Formula & Symmetry & Method & Result \\
\hline
Bi$_{5}$Se$_{8}$ & F$\bar{4}$3m, #216 & r2SCAN+rVV10 & K$_{0}$ 31 GPa \\
Ni9Al3C & P4/mmm & r²SCAN & K$_{0}$ 204 GPa \\
tungsten bronze Ba$_{3}$ZrNb$_{4}$O$_{15}$ & P4bm, #100 & r²SCAN & mean Ba Bader volume 22.8 Å³; mean Zr Bader volume 9.9 Å³; mean Nb Bader volume 9.2 Å³; mean O Bader volume 14.1 Å³ \\
double perovskite Sr$_{2}$GdRuO$_{6}$ & - & r²SCAN & mean Gd spin magnetic moment including the spin polarization it induces 6.96 μ_B; mean Ru spin magnetic moment including the spin polarization it induces 2.9 μ_B \\
ScPd$_{3}$Au$_{2}$ & Cmmm, #65 & r²SCAN & interband part of Im ε(ω) at a photon energy of 0.5 eV 26; interband part of Im ε(ω) at a photon energy of 0.75 eV 23; interband part of Im ε(ω) at a photon energy of 1 eV 18; interband part of Im ε(ω) at a photon energy of 1.25 eV 24; interband part of Im ε(ω) at a photon energy of 1.5 eV 21; interband part of Im ε(ω) at a photon energy of 2 eV 20 \\
HfNiRhSn & F-43m & r²SCAN & electron occupation of the 5s subshell per tin atom 1.3; occupied Sn 5s band center relative to the Fermi level -8.95 eV; electron occupation of the 5p subshell per tin atom 3.0; occupied Sn 5p band center relative to the Fermi level -4.15 eV \\
K$_{4}$MgF$_{6}$ & R$\bar{3}$c, #167 & r2SCAN shifted to the HSE06 gap & direct absorption onset at α = 1 μm⁻¹ 8.41 eV; computed absorption onset energy minus bandgap 0.07 eV; direct absorption onset at α = 10 μm⁻¹ 9.18 eV; absorption coefficient at 589 nm from direct transitions 0.00 per μm; η$_{max}$ of an ideal 0.5 μm thick solar cell (direct transitions only) 0.0 % \\
HfZr5C5 & C2/m & r²SCAN & C46 0.8 GPa \\